Calculated properties

We ran PBEsol on a neutral Ta-on-La antisite in LaTa3O9 (Pnma) (52-atom cell) (remark: doubtful: the moment doesn't fit the electron count, so bands are partly filled on this k-mesh) and found that its net spin moment of the cell is 1.051 μB and its largest spin moment on one atom is 0.457 μB.
When the (010) Cs₅H₄Br surface (C2/m) (9.1 Å film) is calculated with r2SCAN, the electron affinity is 0.47 eV.
When the (111) Hf₆Zr₂N surface (Fm-3m) (20.6 Å film) is calculated with vdW-DF3-opt2 (remark: doubtful: it includes the strain energy of another functional's geometry), the surface energy is 1.92 J/m2.
We ran HSE06 on the Hᵢ⁰ defect in TaIr₂Ga (P4/mmm) (32-atom cell, from the pure elements) (remark: doubtful: it includes the strain energy of another functional's geometry) and found that its formation energy is 0.09 eV.
When the (11-20) Mg₂Ag₃In surface (P-3m1) (9.4 Å film) is calculated with HSE06, the calculated band gap is 0.00 eV.
When ordered Zr₀.₅Ti₀.₅CoNi₆ (I4/mmm) is calculated with LDA, the formation energy is -0.19 eV/atom.
When Zn₂SnSe₃S (Cm) is calculated with SOGGA11, the hole mass (harmonic mean over directions) is 0.646 m_e, the median energy of the optical transitions is 5.323 eV and the energy of mixing from Zn2SnSe4 and Zn2SnS4 in the P-42m structure is 4.837 meV/atom.
We ran r2SCAN on the (100) CoGe surface (Pnma) (10.7 Å film) and found that its mean distance to the nearest neighbour is 2.393 Å, its distance between the film's outermost nuclei is 10.37 Å and its shortest distance between two atoms is 2.352 Å.
We ran PET-OMat-S+D3(BJ) (machine-learned potential) on CoIr3Sb4P4 (P1) and found that its shear modulus (Hill average) is 87.99 GPa, its Young's modulus (Hill average) is 222.1 GPa, its highest zone-centre vibration of the computed cell is 472.1 cm⁻¹, its energy of mixing from IrSbP and CoSbP in the P21/c structure is 17.62 meV/atom, its Poisson's ratio (Hill average) is 0.262 and its longitudinal speed of sound in a polycrystal is 5.311 km/s.
When TiWSi₄ (C2/m) is calculated with LDA (remark: doubtful: it includes the strain energy of another functional's geometry), the formation energy is -0.32 eV/atom.
We ran r2SCAN on the V(In)⁰ defect in ordered In₀.₄Ga₀.₆Sb (I-4m2) (30-atom cell) and found that its mean outward shift of the defect site's first shell of neighbours is -0.399 Å and its largest shift of a host atom is 0.464 Å.
We ran PBEsol on ordered NbW₀.₂Mo₀.₈ (P4/mmm) and found that its bulk modulus is 236 GPa.
We ran rVV10 on ordered Hf₀.₅Zr₀.₅STe (Cm) and found that its volume is 27.5 Å³/atom.
When Pt₃Al₂ (P6₃/mmc) is calculated with vdW-DF2, the density of states within about 0.4 eV of the Fermi level is 0.217 states/eV per atom.
We ran PBEsol+DMFT on the V(Ti)⁰ defect in TiMnGaC (P-6m2) (32-atom cell) and found that its largest lasting moment of a d shell in the paramagnet is 1.863 μB and its largest instantaneous moment of a d shell is 2.527 μB.
We ran PBEsol on NiAs-type MgTe (P63/mmc) and found that its lattice constant a is 4.179 Å, its lattice constant c is 6.815 Å, its density is 4.895 g/cm³, its mean distance to the nearest neighbour is 2.954 Å and its mean distance from Mg to its 6 nearest neighbours is 2.954 Å. Experiment gives MgTe (wurtzite, P63mc) a density of 3.85 g/cm³.
When NbTi₂SiC₄ (P3m1) is calculated with WC (remark: doubtful: it includes the strain energy of another functional's geometry), the formation energy is -0.09 eV/atom.
We ran r2SCAN+rVV10+SOC on the V(C)⁰ defect (next to 3 Nb and 3 Ti) in Ta₂Nb₂TiC₅ (R3m) (40-atom cell, from the pure elements) (remark: doubtful: it includes the strain energy of another functional's geometry) and found that its formation energy is 0.94 eV.
We ran r2SCAN on Ti₄NbW₃Cu₄ (I4mm) and found that its calculated band gap is 0.00 eV.
When MnCo₃Al₄ (P4/mmm) is calculated with SOGGA, the magnetic moment is 0.22 μB/atom.
When Zr₃Co₂RhCu₃Si₆ (F222) is calculated with PBEsol, the volume is 13.9 Å³/atom.
When AgCuSn (F-43m) is calculated with optPBE-vdW, the density of states within about 0.4 eV of the Fermi level is 0.367 states/eV per atom.
We ran LDA on hexagonal PtSn and found that its density of states within about 0.4 eV of the Fermi level is 0.344 states/eV per atom.
When the Cr(Pt) defect in NbSnPtS₆ (P3m1) (1 in 4) is calculated with HSE06, the density of states within about 0.4 eV of the Fermi level is 0.284 states/eV per atom, the spin polarisation near the Fermi level is 27.28 %, the net spin moment of the cell is 5.362 μB and the largest spin moment on one atom is 2.926 μB.
We ran r2SCAN on the Mn(Co) defect (site 1 of 7) in Ru₅Co₇ (P3m1) (4.76% Mn) and found that its lattice constant a is 2.625 Å, its lattice constant c is 24.48 Å, its mean distance from the doped site to its 12 nearest neighbours is 2.606 Å and its change in volume per atom is 0.707 %.
When the Nb(Bi) defect in rhombohedral BiAlO₃ (R3c) (1 in 8) is calculated with TASK, the net spin moment of the cell is 1.997 μB and the largest spin moment on one atom is 1.601 μB.
When LiRuBi₂O₆ (P2₁/c) is calculated with r2SCAN+D3(BJ)-ATM (remark: not the ground state), the largest spin moment on one atom is 1.687 μB.
When GeSi₈C (Cm) is calculated with LDA, the calculated gap between filled and empty levels is 0.000 eV.
We ran r2SCAN on Cd₂P₃I (C2/c) and found that its formation energy is -0.37 eV/atom.
We ran rMS-RPBEl on the Zn(Ti) defect in Ti₂C (I4₁/amd) (1 in 16) and found that its density of states within about 0.4 eV of the Fermi level is 0.562 states/eV per atom.
When a 2D sheet of ordered GeSe₀.₇₅Te₀.₂₅ (P2₁/m) (1 layer) is calculated with r2SCAN, the electron affinity is 3.29 eV.
When Cl substituting for S (site 3 of 6) in Ge3Bi2S6 (Cm) (1 in 18) is calculated with r2SCAN (remark: doubtful: it includes the strain energy of another functional's geometry), the substitution energy is -0.30 eV.